First-principles data

crystal; symmetry; system; method; remark; result
ThPt2Si2; P4/nmm; -2% biaxial strain in the (001) plane; DFT-PBEsol; -; "density of states within about 0.2 eV of the Fermi energy 0.362 states/eV per atom; avg. in-plane stress (+ = tension) -4.587 GPa"
intermetallic EuGa4; I4/mmm, no. 139; +4.5% biaxial strain in the (001) plane; DFT-PBE; doubtful; "density of states within about 0.2 eV of the Fermi energy 0.527 states/eV per atom; spin polarisation of the electronic states near the Fermi level 39.84 %"
In2VCS; P-6m2, no. 187; -; RPBE; -; "density of states within about 0.2 eV of the Fermi energy 0.617 states/eV per atom; spin polarisation of the electronic states near the Fermi level 49.49 %; largest local magnetic moment (spin contribution) 0.773 μB"
Sb2TiAlO6; Pmm2, no. 25; at 5 GPa; DFT-PBEsol; -; "density of states within about 0.2 eV of the Fermi energy 0.213 states/eV per atom; spin polarisation of the electronic states near the Fermi level 45.50 %; largest local magnetic moment (spin contribution) 0.483 μB"